Simulation summary

r²SCAN+rVV10 predicts that non-crystalline SiC0.667 (ρ = 2.266 g/cm³) (remark: a learned potential made the glass) has a modulus of elasticity in tension of 144 GPa, a mean nearest-neighbour bond distance of 2.016 angstrom, a ΔE_form of 0.337 eV per atom and a P of -7.8 GPa.
r2SCAN gives amorphous W51B39Si10 (remark: a learned potential made the glass) a mass density of 13.98 g/cm^3, a mean coordination number ⟨r⟩ of 10.7, a mean nearest-neighbour bond distance of 2.541 angstrom and a ΔE_form of 0.0579 eV per atom.
r²SCAN+rVV10 gives non-crystalline Ta–Ti–Hf–O (15.7 at.% Ta, 9.8 at.% Ti, 5.2 at.% Hf and 69.3 at.% O) (remark: a learned potential made the glass) a mass density of 6.807 g/cm^3, a modulus of elasticity in tension of 110 GPa, an average cation coordination number of 5.73, a mean nearest-neighbour bond distance of 1.986 angstrom and a ΔE_form of -3.20 eV per atom.
r2SCAN gives non-crystalline Si–Al–P–O (21.1 at.% Si, 8.5 at.% Al, 4.4 at.% P and 66 at.% O) (remark: a learned potential made the glass) a static k value of 4.07.
r²SCAN+rVV10 gives non-crystalline carbon (ρ = 3.044 g/cm³) (remark: a learned potential made the glass) a modulus of elasticity in tension of 668 GPa, a mean coordination number ⟨r⟩ of 3.65, a mean nearest-neighbour bond distance of 1.516 angstrom, a ΔE_form of 0.640 eV per atom and a P of 7.8 GPa.
r²SCAN with HSE06's shift predicts that non-crystalline Si–Y–Al–O–N (21.8 at.% Si, 13.9 at.% Y, 1.9 at.% Al, 53.1 at.% O and 9.4 at.% N) (remark: a learned potential made the glass) has a calculated optical band gap (Tauc) of 5.49 eV and a refractive index at 633 nm of 1.764.
a learned potential predicts that non-crystalline GeSiAsTeSe (atomic ratio Ge:Si:As:Te:Se = 18:14:27:33.6:7.4) has a mass density of 4.668 g/cm^3, an atomic number density of 32.70 atoms/nm³ and an average coordination of 2.943.
a learned potential gives amorphous Al40.5Y36Si16.5Ti7 oxide a mass density of 3.786 g/cm^3, an atomic number density of 77.71 atoms/nm³ and an average cation coordination number of 5.187.
r²SCAN+rVV10 predicts that non-crystalline Pb–Bi–W–Te–O (20.3 at.% Pb, 11.4 at.% Bi, 4.1 at.% W, 4.9 at.% Te and 59.3 at.% O) (remark: a learned potential made the glass) has a mass density of 7.819 g/cm^3, a modulus of elasticity in tension of 30.5 GPa, an average cation coordination number of 4.66, a mean nearest-neighbour bond distance of 2.259 angstrom and a ΔE_form of -1.43 eV per atom.
a learned potential predicts that amorphous Sr45Al40.5Y8Si6.5 oxide has a mass density of 3.801 g/cm^3, an atomic number density of 65.84 atoms/nm³ and an average cation coordination number of 5.318.
r2SCAN gives non-crystalline Zn–Si–W–O (23.1 at.% Zn, 7.7 at.% Si, 7.7 at.% W and 61.5 at.% O) (remark: a learned potential made the glass) a static k value of 10.9.
r2SCAN gives non-crystalline Si–O–N (41.6 at.% Si, 8.8 at.% O and 49.6 at.% N) (remark: a learned potential made the glass) a static k value of 8.14.